Computed values

DFT-r2SCAN run on L10 FePt (space group P4/mmm), dilute Ta solute (remark: it replaces Fe; with a chemical potential of -0.43 eV for the replaced atom) finished: solution energy referenced to the solute's elemental chemical potential = -1.53 eV
DD-RSH-CAM run on InAlP2 (space group #122), antisite P on the In sublattice finished: E(-/2-) - E_VBM = 2.45 eV, E_CBM - E(-/2-) = 0.02 eV
DFT-r2SCAN run on Ru2Zn3Sn2 (space group #62), (1 0 0)-oriented surface, ZnSn (out of RuZnSn2) termination above RuSn (out of RuZnSn2), Zn, RuZn, RuZn, Zn, RuZnSn2, RuZnSn2 and Zn finished: shift of the outer Zn atoms toward the vacuum, relative to the slab midplane = -0.42 Å, shift of the outer Sn atoms toward the vacuum, relative to the slab midplane = -0.05 Å
DD-RSH-CAM run on Al4TiO8 (space group #12), O vacancy, 4i Wyckoff site with reduced coordinates (0.36, 0, 0.54) (remark: further charges may be stable) finished: E(2+/+) - E_VBM = 4.59 eV, E_CBM - E(2+/+) = 1.60 eV
r2SCAN+rVV10 with HSE06 band edges run on KLaTe2 (space group R-3m), Mg on La's site finished: unpaired electron count at charge +1 = 0.00, unpaired electron count at charge 0 = 1, unpaired electron count at charge -1 = 0.00
DFT-HSE06 run on 2H-SrNiO3, (11-20)-oriented surface, O termination above SrNiO, from the bulk band edges finished: electron affinity (EA) = 4.39 eV
DFT-r2SCAN run on Fe5CoAl6 (space group #10), (0 0 1)-oriented surface, 2 Al termination above 2 Fe finished: work function φ = 4.66 eV
DFT-r2SCAN run on Mo2Ni9Zn (space group #123), neutral Mo vacancy, Mo-rich conditions finished: formation energy = 0.10 eV
r2SCAN with HSE06 band edges run on Ca3Cu2Zn2As4 (space group #164), Ca vacancy, 2c site at fractional coordinates (0, 0, 0.27), growth optimized for forming this defect finished: formation energy with the Fermi level at midgap = -0.22 eV
DFT-HSE06 run on cubic Mg2Ge, (3 3 1)-oriented surface, Mg termination above Ge, from the bulk band edges finished: electron affinity (EA) = 3.35 eV
r2SCAN with HSE06 band edges run on SrSnO3 (space group Imma), Co on Sn's site, in the growth that favours it most (remark: further charges may be stable; The perfect crystal gains by a distortion that a defect or a carrier set off in another calculation, so it is probably unstable at 0 K, and these numbers are for the undistorted form) finished: ΔE_f(q = +3) with the Fermi energy at the VBM = -0.22 eV, ΔE_f(q = +2) with the Fermi energy at the VBM = -0.28 eV, ΔE_f(q = +1) with the Fermi energy at the VBM = 0.31 eV, ΔE_f(q = 0) with the Fermi energy at the VBM = 1.49 eV, ΔE_f(q = -1) with the Fermi energy at the VBM = 3.22 eV, ΔE_f(q = -2) with the Fermi energy at the VBM = 6.21 eV
DFT-HSE06 run on Sr2MgGe2O7 (space group #113), (0 0 1)-oriented surface, 2 Sr termination above 2 O, from the bulk band edges finished: ionisation energy = 4.60 eV
DFT-r2SCAN run on Ca6NbO8 (space group #225) finished: hull distance = 53 meV atom⁻¹, E_coh = 5.92 eV per atom, mass per unit volume = 3.58 g/cm^3
DFT-HSE06 run on Cs2NaC6N9 (space group #176), (11-20)-oriented surface, N termination above a half layer of C4N4, a half layer of C4N4, N and N, from the bulk band edges finished: electron affinity (EA) = 1.62 eV
DFT-r2SCAN run on Ti3Cu3O (space group #227), neutral O vacancy, O-rich conditions finished: unrelaxed defect formation energy = 6.09 eV, change in net magnetisation = 1.3 μB
DFT-HSE06 run on Sr2ZnPdO5 (space group #36), antisite Zn on the Pd sublattice (remark: further charges may be stable) finished: E(0/-) - E_VBM = 0.64 eV, E_CBM - E(0/-) = 1.28 eV, E(-/2-) - E_VBM = 0.73 eV, E_CBM - E(-/2-) = 1.19 eV
DFT-HSE06 run on Ba2HfSe2S2 (space group #139), substitutional N on the Se site (remark: further charges may be stable) finished: E(0/-) - E_VBM = 0.32 eV, E_CBM - E(0/-) = 1.09 eV
r2SCAN with HSE06 band edges run on wurtz-stannite Ag2CdSiS4, S vacancy, 2a site at (0, 0.39, 0.87) finished: zero-phonon line energy E_ZPL for capture of a hole by the defect with charge -1 = 1.82 eV, reorganization energy for hole capture by the q = -1 defect = 0.32 eV, average vibrational quantum for hole capture by a center of charge -1 = 28 meV, classical hole capture barrier (q = -1) = 1.77 eV, free-to-bound emission peak (radiative hole capture, initial q = -1) = 1.50 eV, emission FWHM at 300 K for hole capture in charge state -1 = 0.32 eV
DFT-r2SCAN run on BaAu3Ge (space group #129), neutral Au vacancy, 4e (0, 0, 0.5), Au-rich environment finished: formation energy = 0.23 eV
r2SCAN+U run on Ba3Ti4O9 (space group C2), (001) surface, ending in Ti over 3 O finished: tensile surface stress τ averaged over in-plane directions = -2.9 N/m
DFT-HSE06 run on K3Cd2SbO6 (space group #12), substitutional N on the O site, 4i Wyckoff site with reduced coordinates (0.27, 0, 0.69) finished: E(+/0) - E_VBM = 1.02 eV, E_CBM - E(+/0) = 2.31 eV, E(0/-) - E_VBM = 2.03 eV, E_CBM - E(0/-) = 1.30 eV
DFT-HSE06 run on α-Al2O3 (space group R-3c), La on Al's site next to interstitial H finished: pair binding energy ((La_Al–H_i)^{2+} formed from La_Al^{+} + H_i^{+}, positive means attraction) = 0.11 eV, pair binding energy ((La_Al–H_i)^{+} formed from La_Al^{0} + H_i^{+}, positive means attraction) = 0.46 eV, pair binding energy ((La_Al–H_i)^{-} formed from La_Al^{0} + H_i^{-}, positive means attraction) = 0.15 eV
DFT-r2SCAN run on Mo3Al8 (space group #12), (3 1 -2)-oriented surface, Mo3Al8 termination above Mo3Al8 finished: E_surf = 1.88 J m⁻²
r2SCAN with HSE06 band edges run on BaV8O21 (space group P-1), interstitial H, in the growth that favours it most finished: formation energy with the Fermi level at midgap = -1.00 eV